α-Al2O3 (R-3c), Pd on Al's site, charge -1, spin 1, about C3 symmetry, nucleus: Al with 6 O at 1.79 to 2.01 Å, 3.22 Å from the atom with the most spin, mean of 3 alike
functional: PBEsol on HSE06 geometries
remark: the isotropic part lacks core polarization
a_iso(²⁷Al): -1.39 MHz
b(²⁷Al) = (A∥ − A_iso)/2: 0.42 MHz

2H-AlN, pair made of Ge incorporated on the Al sublattice and Mg incorporated on the Al sublattice, charge +1, spin 1/2, about Cs symmetry, nucleus: Al with 4 N at 1.89 Å, 2.86 Å from the atom with the most spin
functional: DD-PBE0 on HSE06 geometries
remark: the isotropic part lacks core polarization
a_iso(²⁷Al): 9.27 MHz
b(²⁷Al) = (A∥ − A_iso)/2: 0.43 MHz